Compound	System	Theory	Remark	Stiffness tensor element c44 [GPa]	Stiffness tensor element c55 [GPa]	Stiffness tensor element c66 [GPa]
cation-codoped polar orthorhombic Hf0.5Zr0.5O2 containing Al (6.25% of cation sites) and P (6.25% of cation sites)	stress-free, one quasi-random Hf14Zr14Al2P2O64 cell, single domain, axis 1 the long one and 3 along the polarization as counted from fluorite	PBEsol	not checked against measurements	73	67	84
Hf0.5Zr0.5O2:Ti (Pca2₁, Ti on 12.5% of cation sites)	(001) film at -2% biaxial strain, one quasi-random Hf14Zr14Ti4O64 cell, single domain, axis 1 the long one and 3 along the polarization as counted from fluorite	r²SCAN+rVV10	not checked against measurements	92	100	148
polar orthorhombic (Pca21) ZrO2 with Sc on 12.5% of the cation sites and compensating vacancies on 3.12% of the O sites	(001) film at 0% biaxial strain, one quasi-random Zr28Sc4O62 cell, single domain, axis 1 the long one and 3 along the polarization as counted from fluorite	r2SCAN	not checked against measurements	66	55	85
cation-codoped polar orthorhombic HfO2 containing Mg (6.25% of cation sites) and Mo (6.25% of cation sites)	stress-free, one quasi-random Hf28Mg2Mo2O64 cell, single domain, axis 1 the long one and 3 along the polarization as counted from fluorite	HSE06	not checked against measurements	88	69	112
polar orthorhombic (Pca21) Hf0.5Zr0.5O2 with Ge on 3.12% of the cation sites and Ce on 3.12% of the cation sites	stress-free, one quasi-random Hf15Zr15GeCeO64 cell, single domain, axis 1 the long one and 3 along the polarization as counted from fluorite	PBEsol	not checked against measurements	81	79	116
orthorhombic Pca2_1 HfO2 with Al and Y on 3.12% and 3.12% of the cation sites and compensating V_O on 1.56% of the O sites	stress-free, one quasi-random Hf30AlYO63 cell, single domain, axis 1 the long one and 3 along the polarization as counted from fluorite	LDA	not checked against measurements	87	87	127
Hf0.75Zr0.25O2:Ge (Pca2₁, Ge on 6.25% of cation sites)	stress-free, one quasi-random Hf23Zr7Ge2O64 cell, single domain, axis 1 the long one and 3 along the polarization as counted from fluorite	r2SCAN	not checked against measurements	86	55	104
polar orthorhombic (Pca21) ZrO2 with Tb on 12.5% of the cation sites and compensating vacancies on 3.12% of the O sites	stress-free, one quasi-random Zr28Tb4O62 cell, single domain, axis 1 the long one and 3 along the polarization as counted from fluorite	r²SCAN+rVV10	not checked against measurements; a more distorted form of the stress-free polar phase is lower	70	67	98
cation-codoped polar orthorhombic ZrO2 containing Sc (6.25% of cation sites) and W (3.12% of cation sites)	stress-free, one quasi-random Zr29Sc2WO64 cell, single domain, axis 1 the long one and 3 along the polarization as counted from fluorite	r2SCAN	not checked against measurements	84	77	116
polar orthorhombic (Pca21) Hf0.5Zr0.5O2 with Ho on 12.5% of the cation sites and compensating vacancies on 3.12% of the O sites	stress-free, one quasi-random Hf14Zr14Ho4O62 cell, single domain, axis 1 the long one and 3 along the polarization as counted from fluorite	PBEsol	not checked against measurements	69	58	94
orthorhombic Pca2_1 ZrO2 with La and Sc on 6.25% and 6.25% of the cation sites and compensating V_O on 3.12% of the O sites	stress-free, one quasi-random Zr28La2Sc2O62 cell, single domain, axis 1 the long one and 3 along the polarization as counted from fluorite	PBEsol	not checked against measurements; a more distorted form of the stress-free polar phase is lower	70	63	91
cation-codoped polar orthorhombic Hf0.5Zr0.5O2 containing Y (3.12% of cation sites) and P (3.12% of cation sites)	stress-free, one quasi-random Hf15Zr15YPO64 cell, single domain, axis 1 the long one and 3 along the polarization as counted from fluorite	PBEsol	not checked against measurements	80	76	111
Ta,N-codoped polar orthorhombic Hf0.5Zr0.5O2 (Pca2₁) with Ta on 12.5% of cation sites and N on 6.25% of anion sites	stress-free, one quasi-random Hf14Zr14Ta4O60N4 cell, single domain, axis 1 the long one and 3 along the polarization as counted from fluorite	r²SCAN+rVV10	not checked against measurements	93	94	134
cation-codoped polar orthorhombic HfO2 containing Ca (6.25% of cation sites) and Ta (12.5% of cation sites)	stress-free, one quasi-random Hf26Ta4Ca2O64 cell, single domain, axis 1 the long one and 3 along the polarization as counted from fluorite	PBEsol	not checked against measurements	81	80	120
cation-codoped polar orthorhombic HfO2 containing La (12.5% of cation sites) and Mo (6.25% of cation sites)	stress-free, one quasi-random Hf26La4Mo2O64 cell, single domain, axis 1 the long one and 3 along the polarization as counted from fluorite	LDA	not checked against measurements	77	68	102
polar orthorhombic (Pca21) Hf0.5Zr0.5O2 with Sr on 6.25% of the cation sites and compensating vacancies on 3.12% of the O sites	(001) film at +2% biaxial strain, one quasi-random Hf15Zr15Sr2O62 cell, single domain, axis 1 the long one and 3 along the polarization as counted from fluorite	PBEsol	not checked against measurements	75	55	80
polar orthorhombic (Pca21) Hf0.5Zr0.5O2 with Pr on 12.5% of the cation sites and compensating vacancies on 3.12% of the O sites	stress-free, one quasi-random Hf14Zr14Pr4O62 cell, single domain, axis 1 the long one and 3 along the polarization as counted from fluorite	PBEsol	not checked against measurements	69	55	91
cation-codoped polar orthorhombic Hf0.5Zr0.5O2 containing Zn (3.12% of cation sites) and W (3.12% of cation sites)	stress-free, one quasi-random Hf15Zr15ZnWO64 cell, single domain, axis 1 the long one and 3 along the polarization as counted from fluorite	r²SCAN+rVV10	not checked against measurements	88	88	121
polar orthorhombic (Pca21) ZrO2 with Nd on 6.25% of the cation sites and compensating vacancies on 1.56% of the O sites	(001) film at 0% biaxial strain, one quasi-random Zr30Nd2O63 cell, single domain, axis 1 the long one and 3 along the polarization as counted from fluorite	r²SCAN+rVV10	not checked against measurements	82	76	108